Within r2SCAN, WSi2 (tungsten silicide) (I4/mmm, no. 139) (C11b, compression ∥ [100], all other σ_ij = 0) (remark: past the first instability in r2SCAN) is found to have a shortest Si-Si distance (among the unstrained crystal's neighbours, at the highest stress) of 2.57 Å, a longest Si-Si distance (among the unstrained crystal's neighbours, at the highest stress) of 2.68 Å, a shortest W-Si distance (among the unstrained crystal's neighbours, at the highest stress) of 2.56 Å and a longest W-Si distance (among the unstrained crystal's neighbours, at the highest stress) of 2.69 Å. Within r2SCAN, Si (elemental silicon) (Fd-3m, no. 227) (under uniaxial tension along [110], all other stress components relaxed) is found to have a shortest Si-Si distance (among the unstrained crystal's neighbours, at the highest stress) of 2.34 Å and a longest Si-Si distance (among the unstrained crystal's neighbours, at the highest stress) of 2.60 Å.